Crystal  Symmetry  System  Theory  Remark  Result
Hf₂Au₃  I4/mmm, tetragonal  -  HISS  -  density of states N(E) averaged over approximately EF ± 0.2 eV 0.372 states/eV per atom
Y2Cu4GaAl3  P-4m2  neutral Al-on-Y antisite, 30-atom cell  HSE06  -  density of states N(E) averaged over approximately EF ± 0.4 eV 0.352 states/eV per atom
SrVO₃  P2₁/m, monoclinic  (010) face, 7.9 Å thick film  LDA  -  E_vac − E_VBM 2.64 eV
dicobalt boride  I4/mcm, tetragonal  substitutional phosphorus impurity at the boron site (PB), doped with 25% phosphorus  PBEsol  -  density of states N(E) averaged over approximately EF ± 0.4 eV 1.058 states/eV per atom; spin polarization near EF -42.58 %; net spin magnetization integrated over the cell 6.212 Bohr magnetons; maximum local spin moment 0.821 Bohr magnetons
CuInAl  Ima2, orthorhombic  -  PET-OMat-S (machine-learned potential)  -  bulk modulus B0 74 GPa
MgZn₃SSe₃  Cm, monoclinic  neutral magnesium antisite on the zinc site (MgZn) (site 1 of 3), relative to the pure elements, supercell of 32 atoms  r2SCAN  -  defect formation enthalpy ΔHf -1.22 eV
Zn₄SbPN₆  Cm, monoclinic  -  PET-OMAD-S (machine-learned potential)  -  E_f -0.21 eV per atom
Cd2HgSSe2  I-4m2  (100) surface, 8.5 Å film  HSE06  -  electron affinity χ 4.28 eV
Tl₃SCl  C2/m, monoclinic  neutral chlorine monovacancy (VCl), periodic cell with 30 atoms  r²SCAN+rVV10  -  average outward relaxation of the first-neighbor shell around the defect 0.002 Å; maximum atomic displacement in the host lattice 0.398 Å
BaTeO4  P21/c  (001) surface, 20.3 Å film  HSE06  -  electron affinity χ 2.09 eV
Zr₂Ti₄MoN₇  C2/m, monoclinic  (100) face, 9.6 Å thick film  PBEsol  -  mean distance to the closest neighbouring atom 2.043 Å; geometric slab thickness excluding atomic radii 8.862 Å; shortest interatomic distance 1.959 Å
ScAuIn  P6̄m2, hexagonal  (112̄0) face, 9.3 Å thick film  HISS  -  work function φ 4.58 eV
theta-manganese mononitride  I4/mmm, tetragonal  substitutional indium impurity at the manganese site (InMn), 1 out of 16  PBEsol  -  density of states N(E) averaged over approximately EF ± 0.4 eV 0.506 states/eV per atom; spin polarization near EF -0.23 %; net spin magnetization integrated over the cell 4.055 Bohr magnetons; maximum local spin moment 2.867 Bohr magnetons
Mg₃CdZn₃O₇  Cm, monoclinic  neutral oxygen monovacancy (VO) (site 1 of 7), periodic cell with 28 atoms  HSE06  -  calculated largest gap near EF 2.529 eV; calculated HOMO-LUMO gap 2.529 eV
CsK5S6  Amm2  -  PBEsol  -  mixing enthalpy with respect to P6̄2m KS and P6̄2m CsS 5.98 meV per atom
FrAg₃S₂  P3̄m1, trigonal  neutral silver self-interstitial (Agᵢ), relative to the pure elements, supercell of 36 atoms  BEEF-vdW  doubtful: it includes the strain energy of another functional's geometry  defect formation enthalpy ΔHf 1.45 eV
MnRu₅Al₄  P4/mmm, tetragonal  (110) face, 6.3 Å thick film  r2SCAN  doubtful: it includes the strain energy of another functional's geometry  surface energy per unit area 2.45 J/m^2
BaIrGa6  P4/mmm  La substituting for Ba, 1 in 4  PBEsol  -  substitution energy -0.70 eV
In₅N₃P₂  R3m, rhombohedral  -  HSE06  -  calculated band gap 0.00 eV
TiSn3SAsSe6  Pm  middle pair  r²SCAN+D3(BJ)  doubtful: it includes the strain energy of another functional's geometry  E_int of the pair (< 0 for attraction) -0.474 eV
In7GaAs7Sb  Cm  neutral In-on-As antisite (site 5 of 5), 32-atom cell, from the pure elements  PBEsol  doubtful  defect formation enthalpy ΔHf 1.86 eV
SrTaIr  P4/nmm, tetragonal  (100) face, 4.5 Å thick film  vdW-DF2  -  work function φ 1.92 eV
Ta₃Mo₅  I4mm, tetragonal  (100) face, 9.0 Å thick film  PET-OMAD-S (machine-learned potential)  -  surface energy per unit area 2.95 J/m^2
Cd₂HgS₃  P3m1, trigonal  (112̄0) face, 4.1 Å thick film  SCAN  -  E_vac − E_VBM 6.05 eV